Calculated properties

Task: estimate the rev-vdW-DF2 result for SnWMoS6 (Cm) (remark: doubtful: the gap is so narrow that the bands may be inverted).
Answer: hole eff. mass (directional harmonic avg.) 2.593 m₀

Q: What does rVV10 give for Bi3SbSe4Cl4 (Cm)?
A: The hole eff. mass (directional harmonic avg.) is 0.701 m₀, the arithmetic mean of the Voigt and Reuss shear moduli is 11.67 GPa, the Young's modulus (Voigt–Reuss–Hill average) is 30.17 GPa, the highest phonon frequency at q = 0 for the cell used in the calculation is 189.4 cm⁻¹, the SbSeCl–BiSeCl mixing energy (P21/m endmembers as reference) is -2.151 meV atom⁻¹ and the Poisson's ratio (Hill) is 0.292.

Q: What does GGA-PBEsol give for the Sr-Mg-Bi compound Sr2MgBi2 (Cmc21)?
A: The hole eff. mass (directional harmonic avg.) is 0.140 m₀, the arithmetic mean of the Voigt and Reuss shear moduli is 17.04 GPa, the Young's modulus (Voigt–Reuss–Hill average) is 42.72 GPa, the Poisson's ratio (Hill) is 0.253 and the longitudinal acoustic velocity (polycrystalline average) is 2.951 km s⁻¹.

Task: estimate the r2SCAN+SOC result for Li2BaSiTe4 (I-42m).
Answer: hole eff. mass (directional harmonic avg.) 0.550 m₀